Calculated properties

- trigonal PbGe₂ (P-3m1), on the lattice of SnGe2: LDA mean density of states in a window of roughly ±0.2 eV centred on EF 0.086 states/eV per atom
- tetragonal PdPt (P4/mmm), on the lattice of PdNi: LDA mean density of states in a window of roughly ±0.2 eV centred on EF 1.307 states/eV per atom, avg. Fermi velocity vF 4.480 10⁵ m/s
- trigonal Ti₂NbN₃ (P-3m1), -1% biaxial strain in the (0001) plane: revTPSS mean density of states in a window of roughly ±0.2 eV centred on EF 0.446 states/eV per atom
- hexagonal AgInSn₂ (P-6m2), -3% uniaxial strain along [11-20]: TPSS (remark: doubtful) mean density of states in a window of roughly ±0.2 eV centred on EF 0.454 states/eV per atom, strain-induced change in total energy 0.770 meV/atom
- Ti3V2CN4 (R-3m), -1.2% uniaxial strain along [11-20]: PBEsol mean density of states in a window of roughly ±0.2 eV centred on EF 0.469 states/eV per atom
- B2 CoFe (Pm-3m): PBEsol mean density of states in a window of roughly ±0.2 eV centred on EF 0.759 states/eV per atom, avg. Fermi velocity vF 3.705 10⁵ m/s, spin polarization near the Fermi level -59.28 %, G_VRH 98.51 GPa, modulus of elasticity (Hill average) 256.3 GPa, C11 289.6 GPa
- HfSi (Cmmm): PBE mean density of states in a window of roughly ±0.2 eV centred on EF 0.422 states/eV per atom
- CoNi2Cu (R3m), +2.4% uniaxial strain along [11-20]: PBE mean density of states in a window of roughly ±0.2 eV centred on EF 1.116 states/eV per atom, avg. Fermi velocity vF 2.777 10⁵ m/s, spin polarization near the Fermi level -67.23 %, largest atomic spin magnetic moment 1.678 μ_B, strain-induced change in total energy 4.404 meV/atom, uniaxial stress (tension positive) 4.856 GPa
- hexagonal WTaTe₄ (P-6m2): rev-vdW-DF2 mean density of states in a window of roughly ±0.2 eV centred on EF 0.554 states/eV per atom
- orthorhombic iron tetraboride, +3% biaxial strain in the (010) plane: PW91 mean density of states in a window of roughly ±0.2 eV centred on EF 0.315 states/eV per atom
- BaRu2P2 (I4/mmm): PBE mean density of states in a window of roughly ±0.2 eV centred on EF 0.339 states/eV per atom, ħω_p (directional average) 3.215 eV, in-plane Drude plasma frequency 3.486 eV, Drude ħω_p (c-axis component) 2.589 eV, product of resistivity and electron mean free path, averaged over directions 23.88 10⁻¹⁶ Ω m², ρλ perpendicular to the c-axis 21.12 10⁻¹⁶ Ω m²
- Si3CGe2 (P3m1), at 4 GPa: TPSS mean density of states in a window of roughly ±0.2 eV centred on EF 0.152 states/eV per atom